With r2SCAN on HSE06 geometries, we obtain for Co on the Ga site in AsGa (charge -1, spin 3/2, about Td symmetry, nucleus: Co with 4 As at 2.42 Å, part of the defect and with the most spin) (remark: transition-metal guests' couplings missed their lab check; the orbital term is left out, and may be large; in a test radical the isotropic part was over 25% off the all-electron value) an A_iso(⁵⁹Co) of -54.0 MHz and an anisotropic ⁵⁹Co hyperfine parameter b (A∥ = a + 2b) of 0.00 MHz.